Relaxed structures from a DFT study of these cases:
- a Si dangling bond (backed by three Si, a centre of the Pb family) with added OH near the interface of SiO2 on Si0.75Ge0.25(110) strained to Si
- a Si dangling bond (backed by three Si, a centre of the Pb family) near the interface of SiO2 on Si0.75Ge0.25(110) strained to Si

They can include metastable forms and reference structures, such as a clean host or a free molecule. Learned potentials proposed many of the starting structures, and made any amorphous part.

A periodic cell (Ge24H6O74Si128), relaxed in r2SCAN:
232
Lattice="10.8886 0 0 0 11.5491 0 -0.1192 0.8476 31.2664" pbc="T T T"
Si 1.518 4.082 0.54
Si 7.972 6.103 0.632
Si 1.466 7.887 0.64
Si 1.445 0.328 0.656
Si 7.967 2.181 0.657
Si 2.865 6.02 0.685
Si 2.684 9.902 0.723
Si 6.672 0.243 0.849
Si 2.895 2.176 0.777
Si 6.7 4.145 0.829
Si 6.701 8.051 0.832
Si 8.083 9.944 0.803
Si 10.865 0.31 2.534
Si 9.502 2.225 2.484
Si 0.029 4.131 2.456
Si 9.496 6.034 2.47
Ge 0.028 7.952 2.575
Si 9.537 9.915 2.626
Si 4.025 6.049 2.718
Si 3.961 9.908 2.71
Si 5.335 0.245 2.752
Si 4.046 2.187 2.786
Ge 5.408 4.128 2.801
Ge 5.381 8.005 2.784
Si 8.149 2.201 4.472
Si 1.286 4.167 4.492
Si 8.196 6.048 4.496
Si 1.234 0.277 4.552
Si 6.774 0.291 4.595
Ge 2.612 2.204 4.644
Si 2.67 6.051 4.612
Si 1.298 7.944 4.62
Ge 8.175 9.904 4.6
Si 6.848 4.136 4.661
Si 6.815 7.948 4.663
Ge 2.634 9.905 4.659
Si 10.844 0.25 6.515
Si 5.455 0.261 6.549
Ge 9.458 2.173 6.483
Ge 10.862 4.153 6.493
Si 4.077 6.046 6.513
Si 9.49 6.09 6.468
Ge 4.071 2.21 6.592
Si 5.463 4.148 6.558
Si 5.429 7.974 6.568
Si 10.855 7.982 6.553
Si 4.079 9.902 6.573
Si 9.505 9.893 6.578
Ge 8.118 6.063 8.426
Ge 1.338 0.27 8.476
Si 6.785 0.268 8.483
Si 2.696 2.222 8.533
Si 8.12 2.192 8.471
Si 1.328 4.109 8.479
Si 6.769 4.104 8.495
Ge 2.71 6.053 8.477
Si 1.331 7.999 8.48
Si 6.745 8.008 8.522
Si 2.732 9.877 8.508
Si 8.141 9.901 8.497
Si 9.483 2.189 10.396
Si -0.017 4.087 10.409
Si 4.071 6.087 10.432
Ge 9.538 6.063 10.401
Si 0.011 8.021 10.435
Si 9.508 9.902 10.414
Si -0.04 11.822 10.442
Ge 5.401 11.817 10.442
Si 4.007 2.203 10.467
Ge 5.411 4.126 10.461
Si 5.425 7.989 10.477
Si 4.03 9.865 10.474
Si 8.129 2.193 12.325
Si 2.675 2.188 12.398
Si 1.314 4.103 12.351
Si 6.778 4.095 12.415
Ge 2.672 6.066 12.354
Ge 8.131 6.054 12.388
Si 1.303 8.021 12.41
Si 6.74 7.994 12.434
Si 2.703 9.902 12.422
Ge 8.158 9.9 12.387
Si 1.339 11.807 12.363
Si 6.771 11.836 12.4
Si 4.053 2.172 14.308
Ge 9.516 2.218 14.257
Si 5.422 4.073 14.335
Si 0.004 4.153 14.297
Ge 4.097 6.067 14.332
Si 9.525 6.064 14.313
Si 5.415 11.826 14.323
Si -0.032 7.982 14.359
Si 5.422 8.035 14.394
Si 4.027 9.921 14.393
Si 9.482 9.867 14.376
Ge 0.013 11.783 14.353
Si 1.454 4.099 16.153
Ge 8.073 6.056 16.203
Si 2.775 2.168 16.267
Ge 8.196 2.194 16.276
Si 6.735 4.092 16.273
Si 2.726 6.036 16.265
Si 8.078 9.91 16.263
Si 1.35 11.849 16.343
Si 6.752 11.827 16.256
Ge 1.304 7.973 16.368
Si 6.689 8.021 16.388
Si 2.709 9.923 16.383
Si 0.181 4.195 18.066
Si 9.512 5.942 18.06
Si 4.109 2.18 18.221
Si 9.661 2.325 18.186
Si 5.437 4.111 18.245
Si 4.031 5.995 18.205
Si 9.411 9.968 18.173
Si 5.452 11.799 18.216
Si 10.665 7.973 18.259
Si -0.036 11.811 18.271
Si 5.291 7.947 18.368
Si 4.003 9.975 18.388
H 3.184 2.166 19.394
O 8.624 2.754 19.397
O 8.598 5.507 19.368
O 1.039 4.342 19.483
O 6.441 11.74 19.536
O 6.382 4.11 19.605
O 3.088 6.008 19.554
O 8.523 10.098 19.563
O 0.852 11.582 19.641
O 6.11 7.675 19.796
O 3.127 10.275 19.766
Si 7.961 4.131 19.947
Si 1.907 5.341 20.424
Si 0.279 7.924 20.542
Si 7.428 10.864 20.465
Si 1.775 10.649 20.594
O 1.006 6.543 21.022
O 1.083 9.252 21.017
H 9.845 7.963 21.193
Si 6.111 8.196 21.324
O 6.645 9.724 21.307
O 8.27 4.133 21.507
O 8.099 11.893 21.513
O 2.518 4.498 21.644
O 4.625 8.224 21.984
O 1.977 11.468 21.962
O 6.986 7.222 22.302
O 3.126 2.102 22.607
O 4.973 3.99 22.562
Si 3.377 3.696 22.723
Si 7.718 0.841 23.005
O 6.628 2.024 22.999
Si 8.734 4.607 22.959
O 9.189 6.17 23.022
Si 2.106 0.982 23.172
O 9.982 3.729 23.459
Si 8.101 7.283 23.495
O 0.732 1.701 23.643
Si 6.095 3.42 23.599
Si 4.44 8.342 23.591
O 8.413 8.877 23.673
O 9.055 1.28 23.77
O 7.38 4.379 23.842
O 7.028 11.179 23.789
O 3.191 9.274 23.967
Si 10.23 2.297 24.181
O 2.944 4.097 24.24
O 4.126 6.863 24.193
O 5.809 8.943 24.233
Si 7.219 9.724 24.416
O 2.695 11.77 24.48
O 0.786 10.075 24.849
H 0.362 9.215 24.862
O 5.333 3.264 25.031
Si 2.387 10.256 24.977
O 7.829 6.854 25.056
Si 3.888 3.811 25.535
Si 3.632 6.7 25.732
O 10.138 2.536 25.788
O 2.032 6.98 25.853
O 7.56 9.931 25.983
O 10.313 7.15 26.098
O 9.084 4.886 26.343
O 4.018 5.237 26.301
Si 8.83 6.483 26.28
O 3.203 2.706 26.47
O 4.421 7.841 26.549
O 2.881 9.994 26.505
H 6.609 12.257 26.485
Si 0.822 7.037 26.921
Si 9.48 3.441 26.959
Si 6.747 10.9 27.014
Si 4.079 9.24 27.289
O 5.306 10.256 27.279
O 8.149 2.802 27.639
O 8.176 7.07 27.635
O 1.419 1.299 27.823
Si 2.682 2.294 27.93
O 0.903 5.756 27.876
O 0.994 8.308 27.888
O 10.505 3.581 28.208
O 7.491 10.928 28.448
O 9.886 12.05 28.55
O 2.205 3.632 28.723
O 9.67 9.442 28.711
O 3.85 1.543 28.751
Si 0.819 4.462 28.818
O 3.837 8.776 28.829
Si 7.5 3.38 29.011
O 7.533 4.98 28.961
Si 7.494 6.575 29.005
Si 0.559 12.128 28.979
O 5.944 2.983 29.091
O 5.961 7.109 29.097
Si 0.342 9.181 29.063
O 1.097 10.609 29.145
Si 8.945 10.842 29.093
Si 4.779 7.926 29.84
Si 4.857 2.093 29.884
O 8.334 2.895 30.329
O 8.356 7.05 30.306
O 0.659 1.34 30.409
O 0.566 4.87 30.365
O 0.467 8.495 30.521
H 4.36 10.5 30.617
O 5.702 0.973 30.692
O 3.826 6.931 30.686
O 8.875 10.923 30.703
O 3.533 10.996 30.692
O 5.498 9.011 30.826
O 4 2.978 30.932
H 5.608 5.008 30.978

A periodic cell (Ge24H6O74Si128), relaxed in r2SCAN:
232
Lattice="10.8886 0 0 0 11.5491 0 -0.1192 0.8476 31.2664" pbc="T T T"
Si 1.51 4.109 0.547
Si 1.47 0.342 0.647
Si 7.989 6.091 0.639
Si 7.959 2.17 0.656
Si 2.862 6.048 0.689
Si 1.442 7.902 0.651
Si 2.686 9.895 0.714
Si 2.892 2.214 0.786
Si 6.704 4.145 0.832
Si 6.725 8.037 0.819
Si 8.077 9.949 0.804
Si 6.648 0.239 0.877
Si -0.008 0.317 2.529
Si 9.497 2.219 2.486
Si 0.026 4.13 2.464
Si 9.5 6.03 2.479
Ge 0.014 7.958 2.583
Si 9.537 9.932 2.625
Si 4.022 6.059 2.721
Si 3.965 9.911 2.702
Si 5.331 0.254 2.784
Si 4.044 2.197 2.795
Ge 5.407 4.136 2.802
Ge 5.386 8.009 2.764
Si 8.149 2.205 4.479
Si 1.286 4.168 4.498
Si 8.194 6.052 4.498
Si 1.236 0.282 4.554
Si 6.777 0.296 4.616
Si 2.668 6.055 4.615
Si 1.296 7.95 4.62
Ge 8.177 9.91 4.601
Ge 2.614 2.209 4.654
Si 6.846 4.141 4.663
Si 6.813 7.955 4.653
Ge 2.635 9.91 4.653
Si 10.845 0.253 6.516
Ge 9.46 2.177 6.488
Ge 10.862 4.158 6.498
Si 4.076 6.051 6.515
Si 9.489 6.095 6.47
Si 5.454 0.264 6.563
Ge 4.073 2.214 6.599
Si 5.463 4.152 6.561
Si 5.431 7.978 6.563
Si 10.856 7.986 6.556
Si 4.078 9.905 6.572
Si 9.505 9.897 6.58
Ge 8.119 6.067 8.428
Ge 1.339 0.273 8.478
Si 6.787 0.271 8.493
Si 2.696 2.226 8.538
Si 8.121 2.196 8.475
Si 1.329 4.113 8.483
Si 6.77 4.108 8.497
Ge 2.711 6.057 8.481
Si 1.332 8.002 8.483
Si 6.745 8.011 8.521
Si 2.733 9.88 8.508
Si 8.142 9.904 8.5
Si 9.485 2.192 10.399
Si -0.016 4.091 10.413
Si 4.072 6.09 10.435
Ge 9.539 6.066 10.404
Si 0.013 8.023 10.438
Si 9.509 9.904 10.417
Si -0.038 11.824 10.444
Ge 5.402 11.819 10.449
Si 4.008 2.206 10.471
Ge 5.413 4.129 10.464
Si 5.426 7.992 10.477
Si 4.032 9.867 10.475
Si 8.131 2.195 12.328
Si 2.676 2.191 12.402
Si 1.316 4.105 12.355
Si 6.779 4.097 12.418
Ge 2.674 6.068 12.358
Ge 8.132 6.056 12.391
Si 1.305 8.023 12.413
Si 6.742 7.996 12.435
Si 2.704 9.903 12.424
Ge 8.159 9.902 12.39
Si 1.341 11.809 12.365
Si 6.773 11.838 12.405
Si 4.054 2.174 14.311
Ge 9.518 2.219 14.26
Si 5.424 4.075 14.338
Si 0.007 4.154 14.301
Ge 4.098 6.069 14.336
Si 9.527 6.066 14.315
Si 5.417 11.828 14.328
Si -0.03 7.983 14.362
Si 5.424 8.036 14.395
Si 4.029 9.922 14.394
Si 9.485 9.868 14.379
Ge 0.015 11.784 14.356
Si 1.456 4.1 16.158
Ge 8.076 6.056 16.206
Si 2.777 2.169 16.271
Ge 8.199 2.194 16.279
Si 6.737 4.092 16.276
Si 2.728 6.036 16.27
Si 8.079 9.91 16.266
Si 1.353 11.849 16.345
Si 6.754 11.828 16.26
Ge 1.307 7.973 16.371
Si 6.691 8.021 16.389
Si 2.712 9.924 16.385
Si 0.185 4.194 18.072
Si 9.515 5.941 18.062
Si 4.112 2.181 18.225
Si 9.664 2.324 18.188
Si 5.441 4.111 18.249
Si 4.034 5.994 18.211
Si 9.413 9.968 18.175
Si 5.455 11.799 18.22
Si 10.667 7.973 18.261
Si -0.034 11.81 18.272
Si 5.295 7.946 18.369
Si 4.006 9.974 18.389
H 3.188 2.168 19.4
O 8.626 2.752 19.398
O 8.601 5.506 19.37
O 1.042 4.34 19.489
O 6.443 11.741 19.54
O 6.385 4.11 19.61
O 3.093 6.003 19.562
O 8.528 10.101 19.565
O 0.855 11.581 19.641
O 6.121 7.677 19.792
O 3.129 10.272 19.766
Si 7.965 4.13 19.949
Si 1.909 5.34 20.431
Si 0.279 7.923 20.544
Si 7.432 10.865 20.468
Si 1.777 10.646 20.594
O 1.006 6.543 21.024
O 1.083 9.25 21.017
H 9.844 7.962 21.194
Si 6.118 8.194 21.321
O 6.651 9.723 21.309
O 8.277 4.13 21.509
O 8.102 11.894 21.517
O 2.515 4.5 21.658
O 4.627 8.22 21.972
O 1.98 11.464 21.962
O 6.991 7.22 22.299
O 3.127 2.099 22.602
O 4.971 3.99 22.57
Si 3.376 3.692 22.731
Si 7.719 0.84 23.009
O 6.628 2.023 23.001
Si 8.739 4.606 22.961
O 9.193 6.169 23.025
Si 2.108 0.979 23.17
O 9.986 3.728 23.463
Si 8.102 7.281 23.496
O 0.733 1.697 23.638
Si 6.098 3.42 23.602
Si 4.436 8.338 23.579
O 8.413 8.875 23.678
O 9.054 1.281 23.778
O 7.383 4.379 23.841
O 7.029 11.177 23.79
O 3.19 9.275 23.953
Si 10.234 2.295 24.182
O 4.108 6.856 24.172
O 5.808 8.938 24.218
O 2.943 4.076 24.253
Si 7.215 9.721 24.415
O 2.697 11.769 24.479
H 0.362 9.215 24.845
O 0.787 10.075 24.839
O 5.342 3.266 25.037
Si 2.389 10.252 24.97
O 7.828 6.85 25.057
Si 3.898 3.81 25.545
Si 3.634 6.705 25.72
O 10.151 2.534 25.79
O 2.037 6.992 25.865
O 7.547 9.928 25.984
O 10.312 7.143 26.095
O 9.081 4.877 26.335
O 4.021 5.244 26.296
Si 8.828 6.475 26.28
O 3.237 2.706 26.5
O 4.447 7.855 26.499
O 2.881 9.983 26.496
H 6.597 12.26 26.459
Si 0.818 7.045 26.925
Si 9.486 3.437 26.957
Si 6.737 10.911 27.006
Si 4.087 9.231 27.273
O 5.298 10.269 27.283
O 8.159 2.786 27.638
O 8.177 7.051 27.639
O 1.415 1.307 27.819
Si 2.673 2.304 27.946
O 0.899 5.767 27.883
O 0.971 8.319 27.891
O 10.501 3.591 28.212
O 7.483 10.966 28.439
O 9.884 12.068 28.551
O 2.196 3.646 28.728
O 9.652 9.46 28.717
O 3.816 1.552 28.811
Si 0.811 4.475 28.825
O 3.842 8.725 28.791
Si 7.525 3.358 29.017
O 7.535 4.955 28.963
Si 7.481 6.553 29.003
Si 0.556 12.138 28.979
O 5.977 2.925 29.119
O 5.941 7.057 29.076
Si 0.324 9.192 29.067
O 1.085 10.617 29.144
Si 8.934 10.865 29.091
Si 4.795 7.932 29.83
Si 4.834 2.131 29.916
O 8.356 2.878 30.337
O 8.345 7.033 30.303
O 0.671 1.354 30.405
O 0.557 4.882 30.372
O 0.447 8.512 30.529
O 3.513 10.735 30.648
O 3.836 6.966 30.71
O 8.858 10.956 30.7
H 4.404 11.109 30.685
O 5.559 0.946 30.771
O 5.603 8.975 30.774
O 4.005 3.065 30.937
H 5.62 5.026 30.976

A periodic cell (Ge24H6O74Si128), relaxed in r2SCAN:
232
Lattice="10.8886 0 0 0 11.5491 0 -0.1192 0.8476 31.2664" pbc="T T T"
Si 1.523 4.082 0.536
Si 7.983 6.096 0.644
Si 1.456 7.885 0.649
Si 1.431 0.328 0.671
Si 7.962 2.177 0.655
Si 2.866 6.027 0.665
Si 2.668 9.902 0.718
Si 6.673 0.234 0.84
Si 2.891 2.171 0.774
Si 6.701 4.145 0.833
Si 8.085 9.936 0.81
Si 6.72 8.038 0.864
Si 10.859 0.318 2.547
Si 9.498 2.231 2.483
Si 0.041 4.126 2.459
Si 9.51 6.026 2.473
Ge 0.026 7.956 2.585
Si 9.539 9.921 2.631
Si 5.338 0.24 2.745
Si 4.031 6.048 2.702
Si 3.968 9.899 2.694
Si 4.047 2.181 2.782
Ge 5.408 4.124 2.802
Ge 5.387 8.001 2.799
Si 8.147 2.201 4.472
Si 1.294 4.163 4.494
Si 8.2 6.044 4.496
Si 1.238 0.277 4.556
Si 6.774 0.289 4.591
Ge 2.62 2.202 4.645
Si 2.675 6.049 4.601
Si 1.305 7.944 4.621
Ge 2.64 9.906 4.647
Ge 8.176 9.903 4.603
Si 6.848 4.136 4.662
Si 6.82 7.945 4.673
Si 10.847 0.248 6.517
Si 5.458 0.259 6.548
Ge 9.46 2.171 6.482
Ge -0.022 4.15 6.493
Si 4.079 6.045 6.508
Si 9.495 6.088 6.468
Ge 4.076 2.208 6.593
Si 5.465 4.147 6.56
Si 5.432 7.972 6.574
Si 10.859 7.98 6.553
Si 4.081 9.901 6.568
Si 9.508 9.891 6.579
Ge 8.122 6.062 8.427
Ge 1.341 0.268 8.477
Si 6.788 0.266 8.482
Si 2.7 2.22 8.533
Si 8.123 2.191 8.47
Si 1.331 4.106 8.479
Si 6.772 4.103 8.495
Ge 2.712 6.051 8.473
Si 1.334 7.997 8.48
Si 6.748 8.006 8.527
Si 2.735 9.876 8.505
Si 8.144 9.899 8.498
Si 9.486 2.187 10.396
Si -0.015 4.085 10.41
Si 4.073 6.085 10.43
Ge 9.541 6.062 10.402
Si 0.014 8.019 10.435
Si 9.511 9.9 10.416
Si -0.037 11.82 10.443
Ge 5.404 11.815 10.441
Si 4.009 2.201 10.467
Ge 5.414 4.125 10.461
Si 5.427 7.986 10.48
Si 4.033 9.863 10.472
Si 8.131 2.191 12.325
Si 2.677 2.187 12.398
Si 1.316 4.1 12.352
Si 6.78 4.093 12.415
Ge 2.674 6.064 12.353
Ge 8.133 6.052 12.389
Si 1.306 8.019 12.411
Si 6.742 7.992 12.437
Si 2.705 9.899 12.422
Ge 8.159 9.898 12.388
Si 1.341 11.805 12.364
Si 6.773 11.833 12.4
Si 4.054 2.17 14.308
Ge 9.517 2.216 14.258
Si 5.423 4.071 14.334
Si 0.006 4.15 14.298
Ge 4.098 6.065 14.332
Si 9.527 6.062 14.315
Si 5.417 11.824 14.324
Si -0.03 7.979 14.359
Si 5.424 8.032 14.397
Si 4.029 9.919 14.393
Si 9.484 9.865 14.377
Ge 0.014 11.78 14.354
Si 1.454 4.097 16.155
Ge 8.075 6.053 16.207
Si 2.775 2.165 16.267
Ge 8.198 2.192 16.277
Si 6.736 4.09 16.273
Si 2.726 6.033 16.265
Si 8.08 9.908 16.265
Si 1.351 11.846 16.344
Si 6.753 11.825 16.257
Ge 1.305 7.971 16.369
Si 6.691 8.019 16.391
Si 2.71 9.921 16.383
Si 0.183 4.192 18.069
Si 9.513 5.939 18.065
Si 4.109 2.178 18.22
Si 9.663 2.322 18.187
Si 5.437 4.108 18.243
Si 4.031 5.992 18.203
Si 9.412 9.966 18.175
Si 5.452 11.796 18.216
Si 10.666 7.971 18.26
Si -0.034 11.809 18.273
Si 5.29 7.944 18.369
Si 4.003 9.972 18.387
H 3.185 2.164 19.395
O 8.626 2.751 19.399
O 8.602 5.503 19.376
O 1.041 4.338 19.486
O 6.438 11.735 19.537
O 6.382 4.108 19.603
O 3.089 6.006 19.554
O 8.525 10.098 19.565
O 0.854 11.581 19.643
O 6.103 7.67 19.801
O 3.129 10.272 19.768
Si 7.96 4.126 19.949
Si 1.908 5.34 20.425
Si 0.28 7.922 20.543
Si 7.427 10.861 20.466
Si 1.777 10.647 20.595
O 1.007 6.542 21.023
O 1.084 9.251 21.018
H 9.845 7.961 21.194
Si 6.115 8.19 21.327
O 6.648 9.719 21.309
O 8.257 4.123 21.512
O 8.094 11.895 21.514
O 2.521 4.5 21.647
O 4.635 8.218 22.005
O 1.981 11.464 21.965
O 6.995 7.215 22.299
O 3.122 2.103 22.611
O 4.974 3.987 22.57
Si 3.377 3.697 22.728
Si 7.715 0.835 23.008
O 6.623 2.017 23.014
Si 8.731 4.597 22.961
O 9.195 6.157 23.019
Si 2.105 0.98 23.174
O 9.979 3.716 23.456
Si 8.113 7.275 23.489
O 0.728 1.692 23.647
Si 6.093 3.416 23.609
Si 4.462 8.339 23.611
O 8.432 8.869 23.657
O 9.052 1.269 23.777
O 7.027 11.166 23.784
O 7.38 4.373 23.851
O 3.218 9.277 23.99
Si 10.226 2.288 24.184
O 2.943 4.1 24.244
O 4.146 6.866 24.227
O 5.835 8.926 24.255
Si 7.245 9.715 24.412
O 2.695 11.771 24.483
O 0.794 10.064 24.844
H 0.375 9.201 24.859
O 5.328 3.264 25.04
Si 2.393 10.257 24.982
O 7.84 6.854 25.052
Si 3.88 3.807 25.542
O 10.133 2.533 25.791
Si 3.627 6.695 25.756
O 2.028 6.978 25.85
O 7.616 9.932 25.97
O 10.315 7.158 26.109
O 9.093 4.889 26.346
O 4.007 5.228 26.319
Si 8.833 6.485 26.283
H 6.692 0.721 26.479
O 3.188 2.698 26.468
O 2.873 10.002 26.518
O 4.394 7.827 26.611
Si 0.824 7.028 26.927
Si 9.478 3.44 26.961
Si 6.789 10.903 26.989
O 5.324 10.28 27.167
Si 4.098 9.269 27.275
O 8.141 2.809 27.636
O 8.171 7.072 27.633
O 1.413 1.284 27.833
Si 2.676 2.281 27.931
O 0.906 5.736 27.865
O 1.013 8.286 27.91
O 10.501 3.57 28.212
O 7.484 10.891 28.446
O 9.88 12.028 28.554
O 3.853 1.528 28.741
O 2.201 3.616 28.728
O 9.671 9.424 28.702
Si 0.818 4.45 28.819
O 3.902 8.91 28.86
Si 7.486 3.385 29.006
O 7.519 4.985 28.958
Si 7.479 6.58 29
Si 0.551 12.114 28.989
O 5.929 2.99 29.077
O 5.944 7.117 29.063
Si 0.337 9.165 29.069
O 1.098 10.593 29.144
Si 8.938 10.818 29.095
Si 4.8 7.95 29.847
Si 4.856 2.086 29.877
H 3.612 10.363 29.99
O 8.321 2.898 30.323
O 8.332 7.058 30.305
O 0.646 1.322 30.419
O 0.566 4.869 30.362
O 0.452 8.491 30.532
O 3.78 6.963 30.625
O 5.715 0.983 30.681
O 8.872 10.895 30.703
O 3.508 11.024 30.688
O 3.99 2.965 30.923
O 5.534 8.957 30.867
H 5.604 5.025 30.983

A periodic cell (Ge24H6O74Si128), relaxed in HSE06:
232
Lattice="10.8886 0 0 0 11.5491 0 -0.1192 0.8476 31.2664" pbc="T T T"
Si 1.518 4.082 0.551
Si 7.969 6.106 0.644
Si 1.45 0.327 0.679
Si 7.966 2.189 0.68
Si 2.863 6.024 0.691
Si 1.466 7.89 0.657
Si 2.894 2.179 0.797
Si 6.699 4.151 0.848
Si 6.697 8.051 0.845
Si 2.687 9.902 0.752
Si 8.071 9.949 0.813
Si 6.668 0.254 0.869
Si 10.862 0.313 2.547
Si 9.502 2.229 2.5
Si 0.027 4.135 2.464
Si 9.492 6.034 2.48
Ge 0.024 7.953 2.588
Si 9.535 9.919 2.63
Si 4.021 6.05 2.726
Si 3.964 9.911 2.732
Si 5.334 0.249 2.771
Si 4.048 2.189 2.801
Ge 5.408 4.133 2.82
Ge 5.379 8.004 2.8
Si 8.148 2.203 4.482
Si 1.284 4.172 4.497
Si 8.197 6.049 4.504
Si 1.229 0.278 4.562
Si 6.775 0.294 4.607
Si 2.669 6.053 4.619
Si 1.297 7.944 4.63
Ge 8.176 9.907 4.606
Ge 2.608 2.207 4.654
Si 6.852 4.139 4.675
Si 6.818 7.948 4.674
Ge 2.632 9.908 4.674
Si 10.843 0.249 6.522
Ge 9.458 2.174 6.49
Ge 10.862 4.156 6.498
Si 4.079 6.048 6.514
Si 9.491 6.095 6.471
Si 5.457 0.262 6.557
Ge 4.073 2.212 6.597
Si 5.464 4.151 6.565
Si 5.43 7.975 6.575
Si 10.855 7.985 6.56
Si 4.082 9.904 6.582
Si 9.506 9.894 6.583
Ge 8.117 6.066 8.426
Ge 1.341 0.27 8.478
Si 6.787 0.269 8.487
Si 2.697 2.225 8.536
Si 8.119 2.194 8.474
Si 1.33 4.11 8.482
Si 6.769 4.105 8.498
Ge 2.71 6.055 8.477
Si 1.333 8.003 8.481
Si 6.744 8.012 8.526
Si 2.735 9.877 8.512
Si 8.141 9.902 8.498
Si 9.484 2.19 10.394
Si -0.016 4.086 10.408
Si 4.073 6.091 10.43
Ge 9.542 6.066 10.398
Si 0.014 8.026 10.432
Si 9.509 9.904 10.411
Si -0.04 11.823 10.44
Ge 5.4 11.818 10.442
Si 4.006 2.205 10.467
Ge 5.41 4.128 10.46
Si 5.426 7.991 10.479
Si 4.032 9.864 10.475
Si 8.13 2.195 12.318
Si 1.316 4.103 12.346
Si 2.673 2.189 12.392
Si 6.78 4.095 12.41
Ge 2.671 6.07 12.35
Ge 8.133 6.056 12.383
Si 1.304 8.026 12.405
Si 6.741 7.995 12.433
Si 2.704 9.903 12.419
Ge 8.159 9.902 12.384
Si 1.342 11.806 12.355
Si 6.773 11.838 12.397
Ge 9.521 2.219 14.246
Si 4.054 2.172 14.295
Si 5.42 4.072 14.322
Si 0.009 4.156 14.289
Ge 4.099 6.07 14.326
Si 9.531 6.067 14.303
Ge 0.016 11.781 14.344
Si 5.416 11.827 14.316
Si -0.029 7.984 14.351
Si 5.424 8.039 14.39
Si 4.029 9.923 14.385
Si 9.483 9.865 14.371
Si 1.461 4.1 16.14
Ge 8.072 6.059 16.187
Si 6.753 11.827 16.245
Si 2.78 2.168 16.251
Ge 8.199 2.194 16.263
Si 6.74 4.091 16.25
Si 2.728 6.037 16.259
Si 8.076 9.911 16.254
Si 1.357 11.85 16.328
Ge 1.304 7.974 16.36
Si 6.687 8.025 16.384
Si 2.71 9.925 16.371
Si 9.514 5.939 18.041
Si 0.188 4.198 18.051
Si 4.119 2.18 18.198
Si 9.671 2.328 18.167
Si 5.449 4.106 18.218
Si 4.04 5.986 18.193
Si 10.656 7.975 18.243
Si 9.411 9.976 18.161
Si 5.453 11.796 18.202
Si -0.03 11.815 18.25
Si 5.284 7.948 18.363
Si 3.998 9.978 18.374
O 8.606 5.497 19.347
H 3.197 2.174 19.37
O 8.645 2.752 19.384
O 1.041 4.346 19.467
O 3.11 5.973 19.547
O 6.434 11.729 19.523
O 6.397 4.097 19.571
O 8.533 10.121 19.551
O 0.854 11.591 19.619
O 3.124 10.289 19.748
O 6.095 7.681 19.792
Si 7.971 4.123 19.925
Si 1.913 5.336 20.41
Si 0.284 7.925 20.521
Si 7.427 10.867 20.454
Si 1.771 10.657 20.574
O 1.026 6.553 20.989
O 1.082 9.258 20.98
H 9.859 7.954 21.188
Si 6.116 8.196 21.319
O 6.659 9.718 21.29
O 8.266 4.13 21.486
O 8.081 11.899 21.508
O 2.499 4.499 21.645
O 1.951 11.466 21.95
O 4.637 8.229 21.989
O 6.991 7.225 22.294
O 3.082 2.099 22.59
O 4.947 3.962 22.554
Si 3.352 3.685 22.719
Si 8.713 4.597 22.942
Si 7.701 0.829 23.003
O 6.611 2.01 23.007
O 9.176 6.155 23.013
Si 2.073 0.976 23.161
O 9.948 3.71 23.455
Si 8.101 7.273 23.492
O 0.699 1.686 23.642
Si 6.074 3.409 23.589
Si 4.45 8.343 23.593
O 8.42 8.864 23.669
O 9.031 1.263 23.779
O 7.351 4.379 23.811
O 7.016 11.158 23.773
O 3.219 9.294 23.966
Si 10.202 2.285 24.183
O 2.932 4.08 24.239
O 4.104 6.872 24.192
O 5.826 8.917 24.238
Si 7.228 9.712 24.409
O 2.675 11.774 24.467
H 0.398 9.183 24.84
O 0.803 10.049 24.846
O 5.322 3.263 25.025
Si 2.398 10.259 24.973
O 7.841 6.846 25.055
Si 3.879 3.807 25.531
Si 3.618 6.7 25.73
O 10.111 2.534 25.788
O 2.021 6.975 25.866
O 7.579 9.935 25.968
O 10.309 7.135 26.123
O 4.009 5.236 26.285
Si 8.824 6.476 26.29
O 9.066 4.881 26.352
O 3.205 2.708 26.479
O 4.409 7.835 26.549
O 2.9 10.003 26.498
H 6.62 12.254 26.471
Si 0.818 7.038 26.941
Si 9.474 3.442 26.967
Si 6.764 10.898 26.999
Si 4.093 9.241 27.281
O 5.327 10.245 27.254
O 8.162 7.062 27.641
O 8.154 2.806 27.669
O 1.43 1.3 27.852
Si 2.688 2.3 27.941
O 0.911 5.771 27.908
O 0.99 8.315 27.898
O 10.515 3.594 28.197
O 7.508 10.928 28.429
O 9.899 12.047 28.574
O 2.208 3.64 28.722
O 9.677 9.446 28.736
O 3.862 1.562 28.764
Si 0.824 4.465 28.826
O 3.863 8.788 28.824
Si 7.505 3.386 29.037
O 7.534 4.983 28.983
Si 7.491 6.575 29.018
Si 0.569 12.124 29.002
O 5.951 2.993 29.121
O 5.961 7.106 29.114
Si 0.348 9.185 29.078
Si 8.947 10.844 29.102
O 1.105 10.608 29.159
Si 4.781 7.932 29.846
Si 4.857 2.108 29.905
O 8.349 7.05 30.319
O 0.667 1.326 30.434
O 8.335 2.909 30.357
O 0.573 4.855 30.376
O 0.478 8.503 30.535
H 4.353 10.477 30.647
O 5.693 0.991 30.72
O 3.816 6.949 30.689
O 8.843 10.925 30.706
O 3.538 10.985 30.725
O 5.499 9.007 30.84
O 3.991 2.988 30.946
H 5.604 5.012 31
